Calculated properties

r²SCAN+rVV10 gives initially bare Ag(100), after adsorbing 12.0 Br per nm² (1.33 nm² cell) (remark: a rebuilt layer, which a real surface needn't reach; from a provisional projection) a mean ICOHP of the intact back bonds to Ag before the modification (surface Ag bonded to 1 Br of the added atoms) of -0.60 eV and a mean ICOHP of the intact back bonds to Ag after the modification (surface Ag bonded to 1 Br of the added atoms) of -0.62 eV.